Computed values

At the DFT-PBEsol level, tetragonal AgLiRb<sub>2</sub>Te<sub>2</sub> in P-4m2 shows a cell length a of 4.848 Å, a unit-cell edge length c of 8.010 Å, a crystal density of 4.772 g cm⁻³, a ⟨d<sub>NN</sub>⟩ of 3.120 Å and a mean interatomic distance between silver and its 4 nearest neighbouring atoms of 2.876 Å.
According to DFT-r2SCAN, a neutral cesium-on-potassium antisite (CsK) in tetragonal ordered Cs<sub>0.5</sub>K<sub>0.5</sub>InPb in P4mm (24-atom supercell) has an average outward relaxation of the first-neighbor shell around the defect of 0.015 Å and a largest displacement of a host atom of 0.055 Å.
According to r²SCAN+rVV10, a (100)-oriented surface of orthorhombic Al<sub>2</sub>B<sub>2</sub>CoMn<sub>2</sub> in Cmmm (5.7 Å slab) has a net spin moment of 0.8 μ_B/atom.
According to DFT-r2SCAN, rhombohedral Mg<sub>2</sub>NiO<sub>6</sub>Pd in R3 has an atomic volume of 10 A^3/atom.
According to DFT-PBEsol, a (11-20)-oriented surface of trigonal ordered Mg<sub>0.25</sub>Zn<sub>0.75</sub>S<sub>0.25</sub>Se<sub>0.75</sub> in P3m1 (9.9 Å slab) has a surface energy γ of 0.4 J m-2.
According to MS0, triclinic Ir<sub>3</sub>NiPt<sub>2</sub> in P-1 has a computed energy band gap of 0.0 eV.
According to DFT-PBEsol, monoclinic AsNSr<sub>2</sub>Zn in P2<sub>1</sub>/m has a harmonic mean of the directional hole effective masses of 0.189 m_0, an arithmetic mean of the Voigt and Reuss shear moduli of 34.44 GPa, a modulus of elasticity (Hill average) of 85.80 GPa, a Poisson's ratio (Hill) of 0.246 and a longitudinal acoustic velocity (polycrystalline average) of 4.544 km/s.
At the DFT-HSE06 level, the (100) surface of CaIrB in C2/m (3.5 Å film) shows a computed energy band gap of 0.0 eV.
At the SCAN+rVV10 level, a substitutional cobalt impurity at the aluminum site (CoAl) in orthorhombic AlF<sub>5</sub>H<sub>2</sub>K<sub>2</sub>O in Cmcm (substituted fraction x = 1/4) (remark: doubtful: it includes the strain energy of another functional's geometry) shows a substitutional energy of 7.0 eV.
According to DFT-r2SCAN, monoclinic O<sub>3</sub>SSr in P2<sub>1</sub>/m has a shortest interatomic distance of 1.531 Å.
According to MACE-MPA-0 (machine-learned potential), a substitutional molybdenum impurity at the titanium site (Mo<sub>Ti</sub>) (site 1 of 2) in tetragonal HfN<sub>4</sub>Ti<sub>2</sub>V in P4mm (substituted fraction x = 1/8) has a substitutional energy of 2.9 eV.
According to r²SCAN+rVV10, a substitutional tungsten impurity at the molybdenum site (WMo) in monoclinic CrMoNa<sub>2</sub>O<sub>4</sub> in P2/m (substituted fraction x = 1/4) (remark: doubtful: the cells may be in different spin or electronic states, so their differences needn't come from the stated change) has a DOS within ~0.4 eV of E<sub>F</sub> of 0.002 states/eV per atom and a net spin magnetic moment per cell of 12 μB.
At the PET-OMat-S (machine-learned potential) level, tetragonal Co<sub>3</sub>Fe<sub>4</sub>Ni<sub>9</sub> in P-4m2 shows a heat of formation of -0.1 eV atom⁻¹.
At the DFT-HSE06 level, tetragonal Ga<sub>3</sub>V in I4/mmm shows a DOS within ~0.4 eV of E<sub>F</sub> of 0.152 states/eV per atom.
At the PET-MAD-S 1.6 (machine-learned potential) level, Sc3InZn2N2 in Amm2 shows a max. Γ phonon freq. (computed cell) of 539.0 cm-1.
At the r²SCAN-L level, monoclinic AuHf<sub>2</sub>Pt in P2<sub>1</sub>/m (remark: doubtful: it includes the strain energy of another functional's geometry) shows a heat of formation of -0.8 eV atom⁻¹.
At the r²SCAN+rVV10 level, a substitutional bismuth impurity at the selenium site (BiSe) (site 3 of 7) in rhombohedral Cd<sub>5</sub>Se<sub>7</sub>Zn<sub>2</sub> in R3m (substituted fraction x = 1/21) (remark: doubtful: it includes the strain energy of another functional's geometry) shows a substitutional energy of 2.6 eV.
According to MACE-MPA-0 (machine-learned potential), a substitutional manganese impurity at the platinum site (MnPt) in cubic In<sub>7</sub>Pt<sub>3</sub> in Im-3m (substituted fraction x = 1/12) has a substitutional energy of 1.9 eV.
At the DFT-r2SCAN level, a neutral gallium monovacancy (VGa) (10-fold site) in trigonal Ag<sub>2</sub>Al<sub>2</sub>Ga<sub>4</sub>Mg<sub>3</sub> in P-3m1 (44-atom supercell) shows a DOS within ~0.4 eV of E<sub>F</sub> of 0.242 states/eV per atom.
At the DD-RSH-CAM level, a substitutional indium impurity at the boron site (InB) in tetragonal BCuO<sub>2</sub> in I-42d (substituted fraction x = 1/10) shows a computed largest energy gap near the Fermi level of 3.872 eV and a computed gap between the highest occupied and lowest unoccupied levels of 3.872 eV.
According to WC, tetragonal Fe<sub>5</sub>NbV<sub>4</sub> in P4/mmm has a DOS within ~0.2 eV of E<sub>F</sub> of 0.980 states/eV per atom, a spin polarization near E<sub>F</sub> of 50.73 % and a maximum site-projected spin moment of 0.998 μB.
At the DFT-PBEsol level, Se substituting for S (next to 3 Cd and 3 Pb) in Pb2CdS3 in P-3m1 (1 in 27) shows a substitutional energy of 0.1 eV.
At the r²SCAN-L level, orthorhombic BaPdSr<sub>2</sub> in Cmcm shows a computed energy band gap of 0.0 eV.
According to DFT (LDA), a (10-10)-oriented surface of hexagonal CoSn in P6<sub>3</sub>/mmc (6.7 Å slab) has a workfunction of 4.3 eV.
According to r²SCAN-L, neutral hydrogen in an interstitial position (H<sub>i</sub>) in tetragonal Al<sub>5</sub>LaRh in P4/mmm (28-atom supercell, referenced to the pure elements) (remark: doubtful: it includes the strain energy of another functional's geometry) has a defect formation energy of 0.0 eV.
At the MEAM (force field) level, orthorhombic PdV in Pnma shows a softest optical mode frequency at q = 0 (negative if unstable) of 78.94 cm-1.
According to r²SCAN+D3(BJ), the neutral aluminum self-interstitial (Al<sub>i</sub>) in monoclinic Al<sub>2</sub>Ga<sub>6</sub>NP<sub>7</sub> in Cm (48-atom supercell) has a computed gap between the highest occupied and lowest unoccupied levels of 0.000 eV.
According to DFT-HSE06, a substitutional vanadium impurity at the niobium site in hexagonal Au<sub>2</sub>Nb in P6/mmm (substituted fraction x = 1/9) (remark: doubtful) has a net spin magnetic moment per cell of 2.421 μB.
At the MS-PBEl level, a substitutional zinc impurity at the aluminum site (ZnAl) in L12 Al<sub>3</sub>Ti (substituted fraction x = 1/24) shows a DOS within ~0.4 eV of E<sub>F</sub> of 0.506 states/eV per atom.
At the GAM level, a 2D sheet of ordered InTe<sub>0.625</sub>Se<sub>0.125</sub>S<sub>0.25</sub> (remark: doubtful: it includes the strain energy of another functional's geometry) shows a heat of formation of -0.2 eV atom⁻¹.
According to DFT-HSE06, the (11-20) surface of CdAl4As4Se in R3m (6.1 Å film) has a CBM depth below vacuum of 4.6 eV.
At the DFT-r2SCAN level, orthorhombic ordered Sc<sub>0.625</sub>In<sub>0.25</sub>Al<sub>0.125</sub>N in C222 shows a cell length a of 6.364 Å, a cell length b of 8.963 Å and a unit-cell edge length c of 6.370 Å.